Simulation summary

| formula | case | functional | remark | lg P at 25 °C (permeability P in mol/(m·s·Pa), dilute permeant, median over 3 cells) | lg P at 200 °C (permeability P in mol/(m·s·Pa), dilute permeant, median over 3 cells) | lg P at 400 °C (permeability P in mol/(m·s·Pa), dilute permeant, median over 3 cells) |
|---|---|---|---|---|---|---|
| a-WO3 | one He atom | transition-state theory on r2SCAN+rVV10 | not checked against measurements; a learned potential made the glass; its cells are open ones, with large voids; may be far too high, as there is hardly a barrier; uncertain by an order of magnitude or more; a real film may be far more permeable; in some cells the top is approximate, as no saddle converged, or the barrier is only a lower bound for its path, or a lower path may be missing | -11.8 | -11.8 | -11.8 |